MACE-MPA-0 (machine-learned potential) gives AlAs2Ga (F-43m) an energy relative to the P-4m2 order of 0.797 meV/atom. PBE predicts that face-centered cubic Co has a magnetic moment of 1.7 μB per atom. As measured, it has a saturation moment per atom of 1.7 μB (close-packed cubic). PBE predicts that Pt2Si (I4/mmm) (+0.5% biaxial strain in the (001) plane) (remark: without LO-TO splitting) has a highest zone-center phonon of 327 cm⁻¹. PBEsol gives CdTe2Zn (R3m) (+2.25% shear strain between [1-100] and [11-20]) an electron effective mass of 0.07 electron masses. PBE predicts that InLiSeTe (I212121) (-0.75% biaxial strain in the (001) plane) has a longest distance from Li to its first shell of neighbours of 2.765 Å and a strain normal to the (001) plane of 0.861 %. GW (G₀W₀@PBE) gives rhombohedral perovskite KNbO3 a computed band gap of 3.4 eV. PBEsol predicts that cubic Laves phase Ir2Y (-1% biaxial strain in the (001) plane) (remark: without LO-TO splitting) has a highest zone-center phonon of 231 cm⁻¹. GFN1-xTB (tight binding) gives B2NP (R3m) (+3% biaxial strain in the (0001) plane, other dimensions held) a computed smallest direct gap of 0.785 eV.